Computed values

Task: estimate the B2GP-PLYP-D3(BJ)//ωB97X-D3(BJ) result for the gas-phase dissociative electron attachment e⁻ + PdH(acac) → PdH + acac⁻ (acac: acetylacetonato) (remark: not checked against measurements).
Answer: thermochemical threshold energy at 0 K -0.10 eV

Task: estimate the r²SCAN-D4//rev-vdW-DF2 result for crystalline GeBr4 (molecular crystal, space group Pa-3, 8 formula units per primitive cell) (remark: the same calculation in rev-vdW-DF2 missed its lab check on differences between like compounds; melting and decomposition are ignored).
Answer: log10 of the vapor pressure in Pa (-50 °C) 1.7, log10 of the vapor pressure in Pa (0 °C) 3.8, log10 of the vapor pressure in Pa (25 °C) 4.6, log10 of the vapor pressure in Pa (50 °C) 5.3 and sublimation temperature at a vapor pressure of 1 Torr 232 K

Task: estimate the r²SCAN+rVV10 result for the reaction Si-O + H2O → Si-OH + H-O of one molecule with one Si-O bond in glassy ZrSiO4 (local environment of one typical 1.64 Å bond: 4 O around the attacked Si, 1 Si and 2 Zr around the leaving O, whose remaining bonds make 113° and 132° with that bond) (remark: barely checked against measurements; a learned potential made the glass; other bonds change too; probably about 0.2 eV too low, to judge by coupled cluster on molecules; the search is unsure in glasses with a metal; the highest of 3 saddles; the H passes by way of another atom; includes the molecule's move from another atom, where it may react more easily; a higher saddle may lie on the way).
Answer: activation barrier (from the molecule's lowest state beside the bond) 2.08 eV

Q: What does PBEsol on r²SCAN+rVV10 geometries give for a shorted capacitor of polar (Pca21) Hf0.5Zr0.5O2 (111) between Ru(0001) electrodes (6 cation planes thick, ordered alloy, hcp Ru strained to fit the film, abrupt single-domain model, polarization counted from cubic fluorite, with 1/4 O removed for each outermost cation at its top interface, polarized away from the top interface) (remark: not checked against measurements)?
A: The out-of-plane electric field in the film (negative if it opposes the polarization) is 2.3 MV/cm.

Q: What does transition-state theory on CCSD(T)//PBE0-D3(BJ) give for the gas-phase reaction MoCl4 + NH3 → MoCl3(NH2) + HCl (remark: not checked against measurements; the barrier from the reactants' complex may be much higher)?
A: The log10 of the rate per molecule in s⁻¹ under 100 Pa of the co-reactant (200 °C) is -2.5, the log10 of the rate per molecule in s⁻¹ under 100 Pa of the co-reactant (300 °C) is -1.4 and the log10 of the rate per molecule in s⁻¹ under 100 Pa of the co-reactant (400 °C) is -0.6.

Q: What does transition-state theory on r²SCAN+rVV10 give for the reaction SiMe3(NMe2) → SiMe3* + NMe2* (SiMe3(NMe2) = (dimethylamino)trimethylsilane) on a-TiO2 with a surface OH coverage of 4.1 per nm² (A = 1.46 nm², P = 10 Pa) (remark: this method missed its lab check on sticking probabilities; one patch of a glass that a learned potential made; with estimated vibrations)?
A: The log10 of the prefactor of the reaction from the adsorbed state in s⁻¹ (250 °C) is 12.7 and the log10 of the rate constant of the reaction from the adsorbed state in s⁻¹ (250 °C) is 3.5.

Q: What does RPBE//rev-vdW-DF2 give for cyclo[CCCH2CHCCCHCH2](ads) → CCHCH2CCCH2CHC(ads) on Rh(211)?
A: The activation barrier from the adsorbed reactant is 0.92 eV.

Q: What does rev-vdW-DF2 give for the reaction Al(N(CH3)3)* → Al* + N(CH3)3* on Mo(110)?
A: The Al-N distance in the transition state (breaking bond) is 3.19 Å, the magnitude of the transition state's imaginary frequency (rigid slab) is 58 cm-1, the net Bader charge on the adsorbate in the transition state is 0.50 e and the zero-point correction to the forward barrier is -0.08 eV.

Q: What does transition-state theory on r²SCAN+rVV10 give for the reaction Si-CH3 + HBr → Si-Br + CH4 of one molecule with one Si-CH3 bond in hydrogenated a-SiCN containing 39 atom % H (Si36N22C28H54 supercell) (single site chosen for a low-energy transition state: bond length 1.87 Å, Si under attack with 1 N and 3 C neighbors, departing C with 3 H and 1 Si neighbors and angles to the bond of 111°, 111° and 112°) (remark: not checked against measurements; the glass is a bond-switching model; the highest of 2 saddles; a higher saddle may lie on the way; no tunnelling or back reaction)?
A: The log10 of the prefactor in s⁻¹ (including the zero-point term, 25 °C) is 13.1, the log10 of the rate constant in s⁻¹ (once the molecule is beside the bond, 400 °C) is 7.4, the log10 of the rate per bond in s⁻¹ (in equilibrium with the gas at 1 bar, 400 °C) is 2.2, the log10 of the prefactor in s⁻¹ (including the zero-point term, 400 °C) is 12.5, the log10 of the rate constant in s⁻¹ (once the molecule is beside the bond, 900 °C) is 9.4 and the log10 of the rate per bond in s⁻¹ (in equilibrium with the gas at 1 bar, 900 °C) is 3.8.

Task: estimate the RPBE//r²SCAN+rVV10 result for the etch step (*O)3Zr(OH) + HF(g) → (*O)3ZrF + H2O(g) (HF replacing OH; Zr in place of the reacting Si atom) on α-cristobalite SiO2(101) surface with 4.9 single silanols/nm² (computational cell spanning 1.63 nm² in the surface plane) (remark: r2SCAN+rVV10 missed its lab check on barriers; a barrierless path may exist; a higher saddle may lie on the way; the saddle covers only a later part of the step; the saddle covers only part of the step).
Answer: reverse barrier (from the adsorbed products) 0.13 eV

Q: What does r²SCAN+rVV10 give for the removal of one surface atom as Ge(g) on Ge(100)-p(2×2) + 9.4 N/nm², adsorbed on the bare buckled-dimer surface (simulation cell with a 1.28 nm² cross-section parallel to the surface) (remark: not checked against measurements; a rebuilt layer, which a real surface needn't reach; an upper bound)?
A: The removal energy (at the easiest site found, with any ligands taken from the surface) is 5.82 eV.

Task: estimate the HSE06 on r²SCAN geometries result for an O atom (bonded to 2 In and 2 Zn; 3.14 Å from the defect) at an O vacancy holding two H (charge +2; as one H on metal and a hydroxyl; the missing O was bonded to 3 Zn; nearest metals Zn at 1.8 Å, Zn at 2.2 Å, Zn at 2.5 Å, Zn at 3.2 Å and In at 3.7 Å) in a-InGaZnO4 obtained at a quenching rate of 270 K ps⁻¹ (remark: such values missed their lab check; a learned potential made the glass).
Answer: quadrupole coupling C_Q of ¹⁷O -2.29 MHz

Q: What does a mean-field microkinetic model on r²SCAN+rVV10//rev-vdW-DF2 (worse than guessing on published processes) give for the PtCl2(CO)2/SiH3Cl thermal ALD process for PtSi on Si-terminated PtSi(011) (b < a < c) (doses: 10 Pa for 2 s then 100 Pa for 10 s, with 5 s purges) (remark: this model missed its lab check; growth from the precursor alone may be false; the model has no sink for the precursor's carbon, so any that stays limits growth; some by-products' volatility is assumed; saturation is unsure, as dense layers rebuild the surface; a dose's limit may be the assumed depth at some temperatures)?
A: The lowest temperature of the ALD window (scanned from 50 to 400 °C) is 325 °C.

Q: What does a collision-limit estimate on r²SCAN-D4//PBE0-D3(BJ) with Lindemann falloff give for the gas-phase reaction Mo(C6H6)2 → Mo(C6H6) + C6H6 (remark: not checked against measurements)?
A: The log10 of an upper bound on the rate constant in s⁻¹ (300 °C, in 100 Pa of N2) is -12.4.

Task: estimate the r²SCAN ΔSCF result for V(O) in monoclinic Ga2O3 (charge +2, on the Ga site with 4 O at 1.84 to 1.87 Å and the O site with 4 Ga at 1.87 to 2.08 Å, atom: O with 4 Ga at 1.89 to 2.06 Å, 2.1 Å from the defect) (remark: such values missed their lab check).
Answer: core-level O 1s binding-energy shift (relative to the same site in the perfect crystal) 1.15 eV, core-level O 1s binding-energy shift (relative to the mean over O's sites in the perfect crystal) 0.92 eV, initial-state part of the O 1s shift (relative to the same site in the perfect crystal) 1.31 eV and final-state (screening) part of the O 1s shift (relative to the same site in the perfect crystal) -0.16 eV

Task: estimate the ωB97M-V//ωB97X-D3(BJ) result for the gas-phase dissociation GeH3Me → GeH2Me + H (remark: not checked against measurements).
Answer: bond dissociation energy at 0 K 3.57 eV

Q: What does rev-vdW-DF2 give for the reaction tmeda* → CH3N(CH2)CH2CH2N(CH3)CH3* + H* on Al/Ni-terminated NiAl(110) (tmeda: tetramethylethylenediamine) (remark: not checked against measurements)?
A: The reaction energy (each species adsorbed separately) is 0.41 eV.

Q: What does transition-state theory on HSE06-D3(BJ)//r²SCAN+rVV10 with a ωB97M-V cluster correction give for the reaction SiH3* + H* → SiH2* + H2(g) (elimination from an adsorbed fragment; the group's H leaves with the other site's H) at two neighbouring rebonded atoms at a step's foot (Si-SiH3 and Si-H) on otherwise H-terminated Si(001)-(2×1) with rebonded SB steps (cell cross-section 4.73 nm² parallel to the surface) (remark: not checked against measurements)?
A: The log10 of the rate constant of crossing the barrier in s⁻¹ (400 °C) is -11.9, the log10 of the rate constant of crossing the barrier in s⁻¹ (600 °C) is -6.3, the log10 of the rate constant of crossing the barrier in s⁻¹ (800 °C) is -2.7 and the log10 of the rate constant of crossing the barrier in s⁻¹ (1000 °C) is -0.3.

Task: estimate the optB88-vdW//rev-vdW-DF2 result for *AlHI → *AlI + *H on the Al/Ir-terminated IrAl(110) facet (remark: the same calculation in rev-vdW-DF2 missed its lab check; a bond is so stretched that an adsorbate may be little more than its pieces).
Answer: activation barrier from the adsorbed reactant 0.14 eV

Q: What does rev-vdW-DF2 give for the reaction Al(CH3CH(CH2)CH3)3* → Al(CH3CH(CH2)CH3)2* + CH3CH(CH2)CH3* on Al-terminated θ-CuAl2(001) precovered with 1.6 CH3CH(CH2)CH3 per nm² (1.83 nm² cell) (remark: this method missed its lab check on clean surfaces' barriers; the layer rearranges into a lower form than its reference; an adsorbed state may be short-lived; it may split as it lands; counts from the reactant's rearranged layer; the top may be too high, as its layer is in a higher form than the reactant's; no saddle, as the path falls straight to the products)?
A: The energy of the proposed path's top above the adsorbed reactant is 0.19 eV.

Q: What does transition-state theory on rev-vdW-DF2//r²SCAN+rVV10 give for MoF6 adsorbed on a-WO3 surface (4.1 OH nm⁻²) representing the native oxide of tungsten (cell footprint 1.46 nm²) (remark: not checked against measurements; one patch of a glass that a learned potential made)?
A: The Arrhenius activation energy of molecular desorption (250 °C) is 0.27 eV, the log10 of the rate constant of molecular desorption in s⁻¹ (150 °C) is 12.0, the log10 of the rate constant of molecular desorption in s⁻¹ (250 °C) is 12.7 and the log10 of the rate constant of molecular desorption in s⁻¹ (350 °C) is 13.1.

Q: What does rev-vdW-DF2 give for H atom transfer from adsorbed CH4 to the Al-terminated RuAl(100) surface, leaving CH3*?
A: The C-H distance in the transition state (breaking bond) is 1.52 Å, the magnitude of the transition state's imaginary frequency (rigid slab) is 1371 cm-1, the net Bader charge on the adsorbate in the transition state is -0.60 e and the zero-point correction to the forward barrier is -0.15 eV.

Task: estimate the HSE06 hybrid DFT result for tetragonal (P42/nmc) ZrO2 with Er on 18.8% of the cation sites and compensating vacancies on 4.69% of the O sites (stress-free, one quasi-random Zr26Er6O61 cell) (remark: the same calculation in r2SCAN+rVV10 missed its lab check; the tetragonal cell is distorted, and is tetragonal only on average; nearer to cubic than to tetragonal).
Answer: mean static permittivity (at fixed strain) 30.5, lowest principal static permittivity (at fixed strain) 28.0, middle principal static permittivity (at fixed strain) 30.6 and highest principal static permittivity (at fixed strain) 32.9

Q: What does RPBE//r²SCAN+rVV10 give for the reaction GaCl* + F* + SiCl4(g) → GaCl2* + SiFCl3(g) at the added Ga atom (originally bonded to 6 F) on GaF3(01-12) carrying one additional GaF3 formula unit (simulation cell with a 2.01 nm² cross-section parallel to the surface) (remark: not checked against measurements)?
A: The reaction energy of the ligand's uptake is -0.53 eV.